Calculated properties

Cu in Fm-3m, B-O pair (interstitial B and interstitial O), 108-site supercell, 3.86 Å apart, sharing 1 host neighbour, B beside 6 Cu, O beside 6 Cu; RPBE on rescaled r2SCAN geometries (remark: not checked against measurements; the lone B has another site of nearly the same energy); binding energy of the complex (positive if association is favoured) 0.125 eV
Y/1H-MoS2 free-standing monolayer with two adjacent top-face S monovacancies (one Y atom); RPBE on r2SCAN+rVV10 geometries (remark: the same calculation in r2SCAN+rVV10 missed its lab check; a site away from the opening is lower); adsorption energy at the most stable site, relative to the isolated atom (positive = bound) 5.06 eV; energy at the most stable site relative to an adatom on the pristine sheet -3.27 eV
single K adatom on suspended graphene containing a divacancy with its 4 edge atoms alternately replaced by N and O; r2SCAN+rVV10 (remark: this method missed its lab check); adsorption energy at the most stable site, relative to the isolated atom (positive = bound) 2.72 eV; formation energy at the most stable site, referenced to bulk K -1.80 eV; energy at the most stable site relative to an adatom on the pristine sheet -1.26 eV
one Ta atom on free-standing pristine monolayer 1H-WSe2; HSE06+rVV10 on r2SCAN+rVV10 geometries (remark: the same calculation in r2SCAN+rVV10 missed its lab check; a lower state that displaces an atom of the sheet isn't counted); adsorption energy at the most stable site, relative to the isolated atom (positive = bound) 2.59 eV